With GGA-PBE, we obtain for Ni3Al5 (space group P4/mmm) (+2% biaxial strain in the (001) plane) (remark: doubtful: the k-mesh, or the interpolation on it, may be too coarse) a D(E) averaged from about 0.2 eV below to about 0.2 eV above E<sub>F</sub> of 0.282 states/eV per atom.

With GGA-PBEsol, we obtain for tetragonal GaInNSb (space group P4/mmm) a D(E) averaged from about 0.2 eV below to about 0.2 eV above E<sub>F</sub> of 0.575 states/eV per atom and an average band velocity magnitude at E<sub>F</sub> of 6.600 10⁵ m/s.

With GGA-PBEsol, we obtain for trigonal S<sub>6</sub>SnSr<sub>2</sub>V (space group P-3m1) (at a pressure of 4.5 GPa) a D(E) averaged from about 0.2 eV below to about 0.2 eV above E<sub>F</sub> of 0.311 states/eV per atom, a spin polarisation near the Fermi level of 87.14 % and a maximum site-projected spin moment of 1.021 μ_B.

Calculations on orthorhombic Fe<sub>2</sub>Ni<sub>3</sub>Pt<sub>3</sub> (space group Cmmm) (at a pressure of 15 GPa) with GGA-PBE yield a D(E) averaged from about 0.2 eV below to about 0.2 eV above E<sub>F</sub> of 0.831 states/eV per atom, a spin polarisation near the Fermi level of -54.04 % and a maximum site-projected spin moment of 3.019 μ_B.

With GGA-PBEsol, we obtain for MnP-type nickel monosilicide a D(E) averaged from about 0.2 eV below to about 0.2 eV above E<sub>F</sub> of 0.288 states/eV per atom.

With DFT-LDA, we obtain for hexagonal B<sub>3</sub>N<sub>4</sub>Sb (space group P-6m2) (lattice fixed to that of AlB<sub>3</sub>N<sub>4</sub>) a D(E) averaged from about 0.2 eV below to about 0.2 eV above E<sub>F</sub> of 0.193 states/eV per atom.

With RPBE, we obtain for rhombohedral Al<sub>2</sub>Li<sub>3</sub> (space group R-3m) ((0001) plane strained biaxially by +3%, remaining dimensions unchanged) a D(E) averaged from about 0.2 eV below to about 0.2 eV above E<sub>F</sub> of 0.213 states/eV per atom, a strain-induced change in total energy of 10.09 meV/atom and a mean in-plane stress (negative in compression) of 3.180 GPa.

With LAK, we obtain for PbHgTe2 (space group R-3m) a D(E) averaged from about 0.2 eV below to about 0.2 eV above E<sub>F</sub> of 0.311 states/eV per atom and an average band velocity magnitude at E<sub>F</sub> of 6.124 10⁵ m/s.

Calculations on orthorhombic Co<sub>3</sub>Ni<sub>3</sub>W<sub>2</sub> (space group Amm2) with GGA-PBEsol yield a D(E) averaged from about 0.2 eV below to about 0.2 eV above E<sub>F</sub> of 0.785 states/eV per atom.

With DFT-LDA, we obtain for orthorhombic Bi<sub>4</sub>CaMgMn<sub>2</sub> (space group Pmm2) (remark: doubtful) a D(E) averaged from about 0.2 eV below to about 0.2 eV above E<sub>F</sub> of 0.533 states/eV per atom.

Calculations on cubic FeI<sub>6</sub>Pb<sub>2</sub> (space group Fm-3m) with DFT-LDA (remark: doubtful) yield a D(E) averaged from about 0.2 eV below to about 0.2 eV above E<sub>F</sub> of 0.395 states/eV per atom.

Calculations on BaPt5 (space group P6/mmm) (-1.5% biaxial strain in the (0001) plane, other dimensions held) with GGA-PBE yield a D(E) averaged from about 0.2 eV below to about 0.2 eV above E<sub>F</sub> of 0.637 states/eV per atom, a strain-induced change in total energy of 9.214 meV/atom and a mean in-plane stress (negative in compression) of -4.893 GPa.